Calculated properties

BaIn$_2$O$_4$ (P2$_1$/m, No. 11), point defect $\mathrm{O_{i}}$ | r2SCAN with HSE06 band edges | E$_{ZPL}$ (hole capture, initial charge -1): 2.24 eV | Franck-Condon shift d$_{FC}$ for capture of a hole by a center of charge -1: 2.22 eV